Simulation summary

Crystal & Space group & Functional & Lowest optical phonon at the zone centre (negative if imaginary) [cm⁻¹] & Resistivity from phonons at 300 K (in the basal plane) [μΩ cm] & Resistivity from phonons at 300 K (along c) [μΩ cm] & Electron-phonon coupling constant λ & Electrons' mean free path at 300 K [nm] \\
\hline
tetragonal Zr$_{2}$PdH$_{2}$ (zirconium palladium hydride) & I4/mmm, No. 139 & DFT (PBEsol) & 128.0 & 32.69 & 37.14 & 0.653 & 3.062 \\